Calculated properties

Q: What does r²SCAN+rVV10 give for HF-adsorbed fluorinated m-ZrO2(-111) (rearranged, with surface F, 1.5 HF/nm²) (1.33 nm² slab cell) (remark: from a provisional projection)?
A: The arithmetic mean of the F-Zr ICOHP over added F atoms bonded to 2 Zr is -3.57 eV and the mean ICOBI per F–Zr bond, added F with 2 Zr neighbours is 0.40.